Calculated properties

When the elementary step CCN* + * → C2* + N* on Rh(111) is calculated with harmonic transition-state theory on RPBE//rev-vdW-DF2, the log10 of the rate constant of the forward reaction in s⁻¹ at 200 °C is -14.0, the log10 of the rate constant of the forward reaction in s⁻¹ at 300 °C is -9.5, the log10 of the rate constant of the forward reaction in s⁻¹ at 400 °C is -6.3 and the log10(k_rev/s⁻¹) at 300 °C, per site at unit coverages is -2.9.

When the reaction Ni(tmeda)Cl2* + Al* → Ni(tmeda)Cl* + AlCl* on Al/Ni-terminated NiAl(110) (tmeda: tetramethylethylenediamine) is calculated with harmonic transition-state theory on r²SCAN+rVV10//rev-vdW-DF2 (remark: the same calculation in rev-vdW-DF2 missed its lab check on barriers), the log10 of the site-normalized forward rate constant in s⁻¹ at unit coverages, 200 °C is 9.8, the log10 of the site-normalized forward rate constant in s⁻¹ at unit coverages, 300 °C is 10.3, the log10 of the site-normalized forward rate constant in s⁻¹ at unit coverages, 400 °C is 10.7 and the log10(k_rev/s⁻¹) at 300 °C, per site at unit coverages is -5.9.

We ran harmonic transition-state theory on optB88-vdW//rev-vdW-DF2 on the surface step MoCl₂* + H* → MoCl* + HCl* on the (111) face of molybdenum (remark: the same calculation in rev-vdW-DF2 missed its lab check on barriers; only an estimate, as no saddle converged; a reactant or product has no intact minimum) and found that its log10 of the site-normalized forward rate constant in s⁻¹ at unit coverages, 200 °C is -19.4, its log10 of the site-normalized forward rate constant in s⁻¹ at unit coverages, 300 °C is -13.6 and its log10 of the site-normalized forward rate constant in s⁻¹ at unit coverages, 400 °C is -9.5.

We ran harmonic transition-state theory on rev-vdW-DF2 on the reaction Ru(dmbd)* + O* → Ru* + CH3C(CH2)C(CH2)(CH3)O* on Ru(0001) (dmbd: 2,3-dimethylbutadiene) (remark: this method missed its lab check on barriers; the saddle is only one stage's, and another may be higher; DFT didn't follow the whole path) and found that its log10 of the site-normalized forward rate constant in s⁻¹ at unit coverages, 200 °C is -15.3, its log10 of the site-normalized forward rate constant in s⁻¹ at unit coverages, 300 °C is -10.6, its log10 of the site-normalized forward rate constant in s⁻¹ at unit coverages, 400 °C is -7.3 and its log10(k_rev/s⁻¹) at 300 °C, per site at unit coverages is 0.9.

When the reaction SiHF2* → SiHF* + F* on Si-terminated TaSi2(10-12) is calculated with harmonic transition-state theory on rev-vdW-DF2 (remark: this method missed its lab check on barriers; the surface itself rearranges), the log10 of the rate constant of the forward reaction in s⁻¹ at 200 °C is 10.0, the log10 of the rate constant of the forward reaction in s⁻¹ at 300 °C is 10.4, the log10 of the rate constant of the forward reaction in s⁻¹ at 400 °C is 10.8 and the log10(k_rev/s⁻¹) at 300 °C, per site at unit coverages is 10.0.

When the reaction Al(acac)(CH3)* → Al(CH3)* + acac* on Al/Ir-terminated IrAl(110) (acac: acetylacetonate) is calculated with harmonic transition-state theory on RPBE//rev-vdW-DF2 (remark: the saddle has no imaginary mode on a rigid slab; the surface itself rearranges; DFT didn't follow the whole path), the log10 of the rate constant of the forward reaction in s⁻¹ at 200 °C is -0.5, the log10 of the rate constant of the forward reaction in s⁻¹ at 300 °C is 2.0, the log10 of the rate constant of the forward reaction in s⁻¹ at 400 °C is 3.7 and the log10(k_rev/s⁻¹) at 300 °C, per site at unit coverages is 5.1.

When the reaction CHC* → C2* + H* on Si-terminated C49-TiSi2(021) (axes a < c < b) is calculated with harmonic transition-state theory on rev-vdW-DF2 (remark: this method missed its lab check on barriers), the log10 of the rate constant of the forward reaction in s⁻¹ at 200 °C is 1.1, the log10 of the rate constant of the forward reaction in s⁻¹ at 300 °C is 3.2, the log10 of the rate constant of the forward reaction in s⁻¹ at 400 °C is 4.7 and the log10(k_rev/s⁻¹) at 300 °C, per site at unit coverages is 5.8.

When the dissociation of Ta(NH₃)F₃* into Ta(NH₂)F₃* and H* on N-terminated ε-TaN(101̄1) is calculated with harmonic transition-state theory on RPBE//rev-vdW-DF2, the log10 of the rate constant of the forward reaction in s⁻¹ at 200 °C is 5.5, the log10 of the rate constant of the forward reaction in s⁻¹ at 300 °C is 6.8, the log10 of the rate constant of the forward reaction in s⁻¹ at 400 °C is 7.7 and the log10(k_rev/s⁻¹) at 300 °C, per site at unit coverages is -6.6.

When the reaction CpH* → (Cp)* + H* on Si-terminated NiSi2(111) is calculated with harmonic transition-state theory on RPBE//rev-vdW-DF2, the log10 of the rate constant of the forward reaction in s⁻¹ at 200 °C is 3.3, the log10 of the rate constant of the forward reaction in s⁻¹ at 300 °C is 5.2, the log10 of the rate constant of the forward reaction in s⁻¹ at 400 °C is 6.6, the log10(k_rev/s⁻¹) at 300 °C, per site at unit coverages is 4.9 and the log10 of the reactive sticking coefficient at 300 °C is -9.7.

We ran harmonic transition-state theory on r²SCAN+rVV10//rev-vdW-DF2 on the reaction HCl* → Cl* + H* on Al-terminated γ-TiAl(110) (remark: the same calculation in rev-vdW-DF2 missed its lab check on barriers; the slab's lower magnetic state isn't used) and found that its log10 of the rate constant of the forward reaction in s⁻¹ at 200 °C is 11.8, its log10 of the rate constant of the forward reaction in s⁻¹ at 300 °C is 11.8, its log10 of the rate constant of the forward reaction in s⁻¹ at 400 °C is 11.8, its log10(k_rev/s⁻¹) at 300 °C, per site at unit coverages is -2.2 and its log10 of the reactive sticking coefficient at 300 °C is -0.4.

When the reaction Al(CH2CHCH2)(N(CH3)2)2* → Al(N(CH3)2)2* + CH2CHCH2* on Al/Co-terminated CoAl(110) is calculated with harmonic transition-state theory on optB88-vdW//rev-vdW-DF2 (remark: the same calculation in rev-vdW-DF2 missed its lab check on barriers; the program warned about an electronic state), the log10 of the rate constant of the forward reaction in s⁻¹ at 200 °C is 7.7, the log10 of the rate constant of the forward reaction in s⁻¹ at 300 °C is 8.8 and the log10 of the rate constant of the forward reaction in s⁻¹ at 400 °C is 9.6.

When PtF₆* + H* → PtF₅* + HF* on the Si-terminated PtSi(011) surface (b < a < c) is calculated with harmonic transition-state theory on optB88-vdW//rev-vdW-DF2 (remark: the same calculation in rev-vdW-DF2 missed its lab check on barriers; the path may rise further; only an estimate, as no saddle converged; further bonds break past the saddle), the log10 of the site-normalized forward rate constant in s⁻¹ at unit coverages, 200 °C is 2.3, the log10 of the site-normalized forward rate constant in s⁻¹ at unit coverages, 300 °C is 4.2, the log10 of the site-normalized forward rate constant in s⁻¹ at unit coverages, 400 °C is 5.5 and the log10(k_rev/s⁻¹) at 300 °C, per site at unit coverages is 0.0.